With HSEsol, we obtain for orthorhombic YFeO3 (Pnma) (remark: the highest of several in any direction) a zone-centre longitudinal optic mode frequency of 681 cm^-1.